hybrid DFT (HSE06) gives Sn2Sb2Te5 (P-3m1, #164) a HSE06 band gap of the free-standing monolayer of 0.71 eV.
the single-layer tool (HSE06, on r2SCAN+rVV10's structure) predicts that BiSbTe2S (R3m) has a HSE06 band gap of the free-standing monolayer of 1.26 eV.
the single-layer tool (HSE06, on r2SCAN+rVV10's structure) gives MnPt2Se6 (P-31m, #162) a HSE06 band gap of the free-standing monolayer of 1.03 eV.
the single-layer tool (HSE06, on r2SCAN+D3's structure) gives BN (Fmm2, #42) a HSE06 band gap of the free-standing monolayer of 5.65 eV.
hybrid DFT (HSE06) gives As2SeS2 (R-3m, #166) a HSE06 band gap of the free-standing monolayer of 1.45 eV.
the single-layer tool (HSE06, on r2SCAN+D4's structure) gives SiTe (Pnma, #62) a HSE06 band gap of the free-standing monolayer of 0.64 eV.
the single-layer tool (HSE06, on r2SCAN+D4's structure) gives SiS (Cmcm, #63) a HSE06 band gap of the free-standing monolayer of 1.34 eV.
the single-layer tool (HSE06, on r2SCAN+D4's structure) gives Hf2Se3S3 (Pm) a HSE06 band gap of the free-standing monolayer of 1.37 eV.
the single-layer tool (HSE06, on r2SCAN+rVV10's structure) gives Sb2Te2S (R-3m, #166) a HSE06 band gap of the free-standing monolayer of 1.15 eV.
the single-layer tool (HSE06, on r2SCAN+D4's structure) gives WO2F2 (Pmc21) a HSE06 band gap of the free-standing monolayer of 3.83 eV.
hybrid DFT (HSE06) gives monoclinic GaTe (C2/m) a HSE06 band gap of the free-standing monolayer of 2.16 eV.
the single-layer tool (HSE06, on r2SCAN+D4's structure) gives alpha-GeSe (Pnma, #62) a HSE06 band gap of the free-standing monolayer of 1.97 eV.